## melt-quenched amorphous SiAlOxNy (Si:Al = 70:30, O:N = 53:47)
r²SCAN results
remark: a learned potential made the glass
static k value: 7.10

## melt-quenched amorphous Ge0.59Ta0.31Zr0.05Te0.05O2.155
r²SCAN results
remark: a learned potential made the glass
static k value: 10.6

## amorphous Sb26Ge12S49Se13
r²SCAN results
remark: a learned potential made the glass
static k value: 14.0

## melt-quenched amorphous Ta0.5La0.3Nb0.11Ti0.09O2.155
r²SCAN results
remark: a learned potential made the glass
static k value: 20.4

## melt-quenched amorphous SiMgAlBOxNy (Si:Mg:Al:B = 45:29:17:9, O:N = 75:25)
r²SCAN results
remark: a learned potential made the glass
static k value: 7.37

## melt-quenched amorphous In0.9Zn0.1O1.45
r²SCAN results
remark: a learned potential made the glass
static k value: 15.5

## melt-quenched amorphous La0.57Ti0.43O1.715
r²SCAN results
remark: a learned potential made the glass
static k value: 24.3

## melt-quenched amorphous HfLuOxNy (Hf:Lu = 83:17, O:N = 50:50)
r²SCAN results
remark: a learned potential made the glass
static k value: 25.9

## melt-quenched amorphous LaZrOxNy (La:Zr = 60:40, O:N = 95:5)
r²SCAN results
remark: a learned potential made the glass
static k value: 23.4

## melt-quenched amorphous Se0.5Sb0.3Ge0.2
r²SCAN results
remark: a learned potential made the glass
static k value: 21.5

## melt-quenched amorphous Ag15Sb35Se50
r²SCAN results
remark: a learned potential made the glass
static k value: 28.4

## melt-quenched amorphous AlBMgZrOxNy (Al:B:Mg:Zr = 36:31:17:16, O:N = 92:8)
r²SCAN results
remark: a learned potential made the glass
static k value: 9.84

## amorphous Ti85Nb15 oxide
r²SCAN results
remark: a learned potential made the glass
static k value: 31.1

## amorphous Si72La28 oxynitride with 15% N
r²SCAN results
remark: a learned potential made the glass
static k value: 9.94

## melt-quenched amorphous Ta0.6Nb0.23La0.17O2.33
r²SCAN results
remark: a learned potential made the glass
static k value: 19.3

## melt-quenched amorphous Ge24Se76
r²SCAN results
remark: a learned potential made the glass
static k value: 7.47